Computed values

* F-terminated Si(100)-(2×1) (one F per dimer atom), F atom (in F4S, which has no bond to the surface; bonded to S; F-S 1.75 Å; one of 2 alike) of reacted SF6 (split into F4S (with no bond to the surface) and 2 × F (on Si)), adsorbed at a surface density of 0.85 × 10¹⁴ per cm²: PBEsol ΔSCF on r2SCAN+rVV10 geometries (remark: its lab check passed, but had no case like this; other products may be lower) EB(F 1s) (adsorbate-free surface E_vac = 0, calibrated to one experimental line) 691.03 eV
* HfO₂(001) (monoclinic, aminated, 3.8 bridging NH₂ + 3.8 bridging OH per nm²), F atom (bonded to Mo; accepting an H bond from N, accepting an H bond from O; one of 4 alike) of intact adsorbed MoF6, adsorbed at a surface density of 0.95 × 10¹⁴ per cm²: HSE06 ΔSCF on r2SCAN+rVV10 geometries (remark: its lab check passed, but had no case like this; the surface is metastable, as it has a lower form; at best metastable, as a reacted form is lower) EB(F 1s) (adsorbate-free surface E_vac = 0, calibrated to one experimental line) 689.60 eV
* bare TiO₂ anatase (101) surface, F atom (bonded to C, and to Ti of the surface) of intact adsorbed CHF3, adsorbed at a surface density of 0.86 × 10¹⁴ per cm²: r2SCAN ΔSCF on r2SCAN+rVV10 geometries (remark: its lab check passed, but had no case like this) EB(F 1s) (adsorbate-free surface E_vac = 0, calibrated to one experimental line) 693.39 eV
* TiN(111), with a full layer of NH in the places of the next N, F atom (bonded to C; one of 6 alike) of intact adsorbed hexafluoroacetylacetone (enol), coverage 1.08 per nm²: PBEsol ΔSCF on r2SCAN+rVV10 geometries (remark: its lab check passed, but had no case like this; an idealized termination; a bond of the surface opens) EB(F 1s) (EF = 0, calibrated to one experimental line) 688.06 eV
* AlN(0001) with 0.75 F per top-layer Al atom, surface F atom (bonded to Al; level with the adsorbate-free surface's top heavy atom; one of 3 alike) beside intact adsorbed EtOH, adsorbed at a surface density of 1.00 × 10¹⁴ per cm²: r2SCAN ΔSCF on r2SCAN+rVV10 geometries (remark: its lab check passed, but had no case like this; the slab has an unscreened polarization field; the slab's own field lowers the top's lines by roughly 0.55 eV against the substrate's; a bond of the surface opens) EB(F 1s) (adsorbate-free surface E_vac = 0, calibrated to one experimental line) 690.59 eV